Simulation summary

compound & case & method & remark & result \\
\hline
amorphous In-Ga-Zn oxide (In:Ga:Zn = 1:4:1) & Ga atom (bonded to 4 O; 2.44 Å from the defect) at interstitial H (charge -1; as a hydroxyl; nearest metals Ga at 2.4 Å, In at 2.7 Å, Ga at 3.0 Å, Ga at 3.3 Å and Ga at 3.4 Å) & r2SCAN & such values missed their lab check; a learned potential made the glass; metals trap two of the electrons, and in HSE06 such forms are almost never as stable as charge +1; includes a lasting rearrangement of the glass; the sign means little, as η is near 1 & ⁷¹Ga quadrupole coupling constant (C_Q) 13.6 MHz; quadrupolar asymmetry parameter ηQ 0.97 \\
ZrSSe (Se-Zr-S from the bottom) on SnSe2 bilayer with the top layer displaced halfway from the AbC AcB toward the AbC BaC stacking & sites lettered from the bottom, anions in capitals, strained to a common lattice & optB86b-vdW & not checked against measurements; sensitive to the choice of valence shells & relative energy ΔE (reference: AbC AcB stacking) 8.45 meV per unit cell; vertical separation between the closest atomic planes of neighboring layers 3.148 Å \\
Se2 W1 & selenium recoil atom, 2H polytype, bonded to 3 W, 150-atom cell at 0 K, at r2SCAN+rVV10's lattice, kicked along [-1 0.24 0.76 0.03], 38° from pointing at a bonded neighbour, on a line that passes 1.0 Å from the Se atom 3.1 Å ahead, one trajectory after a recoil of 27.1 eV & r2SCAN molecular dynamics & - & PE at 697.46 fs, referenced to the perfect lattice 13.94 eV; PE at 1042.46 fs, referenced to the perfect lattice 11.87 eV \\
Mg-doped tetragonal (P42/nmc) ZrO2 with Mg on 6.25% of cation sites and compensating vacancies on 3.12% of O sites & clamped to the polar phase's (001) plane at 0% biaxial strain, in its own lowest orientation, one quasi-random Zr30Mg2O62 cell & HSE06 on r2SCAN+rVV10 geometries & the same calculation in r2SCAN+rVV10 missed its lab check; the polar phase is strongly distorted & energy relative to the polar o-phase (Pca2_1) film -3.5 meV per formula unit \\
Si0.5Ge0.5(100)-(2×1), with one H on each dimer atom & etch step (*Ge)(*Si)(*SiH)Ge(OH) + H2O(g) → (*Si)(*SiH)Ge(OH)2 + *GeH (H2O breaking the Ge-Ge back bond), at the Ge that starts bonded to O at 1.81, Si at 2.40, Si at 2.47 and Ge at 2.45 Å, whose 2.45 Å bond breaks, 1.22 nm² cell & transition-state theory on RPBE//r2SCAN+rVV10 & r2SCAN+rVV10 missed its lab check on barriers; one random arrangement of the alloy & log10 of the reaction rate per free site in s⁻¹ from the gas phase at 1 Torr and 25 °C -26.8; log10 of the reaction rate per free site in s⁻¹ from the gas phase at 1 Torr and 250 °C -14.6; log10 of the reaction rate per free site in s⁻¹ from the gas phase at 1 Torr and 600 °C -8.0 \\
m-HfO2 & (Nb_{Hf} + Si_{Hf}) complex, charge 0, spin 1/2, about C1 symmetry, nucleus: O with 3 Hf at 2.11 to 2.24 Å and 1 Nb at 2.21 Å, 2.21 Å from the atom with the most spin & HSE06 & - & principal component of A(¹⁷O) with the smallest absolute value 3.48 MHz; ¹⁷O A-tensor eigenvalue of intermediate magnitude 5.38 MHz; principal component of A(¹⁷O) with the largest absolute value -7.44 MHz; core spin-polarisation contribution to A_iso(¹⁷O) 1.67 MHz \\
single O2 molecule in an interstitial position in amorphous 5:1 Ga-Zn oxide & mean over sites beside voids & r2SCAN & a learned potential made the glass; not checked against measurements, and a related check on crystals missed & transition level ε(0/2-) measured down from the CBM 0.74 eV; transition level ε(0/-) measured down from the CBM 0.82 eV; transition level ε(-/2-) measured down from the CBM 0.65 eV \\
gas-phase dissociative electron attachment e⁻ + YCl3(NMe3) → YCl2(NMe3) + Cl⁻ & - & B2GP-PLYP-D3(BJ)//ωB97X-D3(BJ) & not checked against measurements & 0 K thermochemical threshold energy 2.28 eV \\